Compound	Symmetry	measured	Method	Result
Ga4NP2Sb	R3m	-	DFT (r2SCAN)	mass density 4.970 g cm⁻³; mean distance to the closest neighbouring atom 2.248 Å; lattice constant a 3.811 Å; lattice parameter c 37.97 Å; average Sb-site bond length (4 nearest neighbors) 2.572 Å
ordered Hf0.75Ti0.25C	Pm-3m	-	DFT (r2SCAN)	mass density 10.95 g cm⁻³; mean distance to the closest neighbouring atom 2.288 Å; lattice constant a 4.575 Å; average Ti-site bond length (6 nearest neighbors) 2.288 Å
NbAs	R3m	NbAs (tetragonal, I41md): density 7.93 g/cm³	DFT (r2SCAN)	mass density 7.811 g cm⁻³; mean distance to the closest neighbouring atom 2.624 Å; lattice constant a 3.477 Å; lattice parameter c 20.45 Å; average Nb-site bond length (6 nearest neighbors) 2.633 Å
RbCdIrBr5Cl	P1	-	hybrid DFT (HSE06)	mass density 4.425 g cm⁻³; mean distance to the closest neighbouring atom 2.565 Å; lattice constant a 6.812 Å; lattice constant b 6.829 Å; lattice parameter c 7.624 Å; average bond length from Cl to its 2 closest atoms 2.519 Å
Nb3CON	Imm2	-	DFT (r2SCAN)	mass density 7.575 g cm⁻³; mean distance to the closest neighbouring atom 2.095 Å; lattice constant a 5.871 Å; lattice constant b 9.234 Å; lattice parameter c 5.188 Å; average bond length from N to its 5 closest atoms 2.166 Å
KLiMgTe2	P3m1	-	DFT (r2SCAN)	mass density 3.424 g cm⁻³; mean distance to the closest neighbouring atom 2.918 Å; lattice constant a 4.668 Å; lattice parameter c 8.368 Å; average Mg-site bond length (4 nearest neighbors) 2.835 Å
AgCuHgSiSe4	I-4	-	DFT (r2SCAN)	mass density 6.168 g cm⁻³; mean distance to the closest neighbouring atom 2.408 Å; lattice constant a 5.866 Å; lattice parameter c 11.21 Å; average Si-site bond length (4 nearest neighbors) 2.302 Å
ZnScIrPt	F-43m	-	DFT (r2SCAN)	mass density 13.51 g cm⁻³; mean distance to the closest neighbouring atom 2.708 Å; lattice constant a 6.254 Å; average Zn-site bond length (8 nearest neighbors) 2.708 Å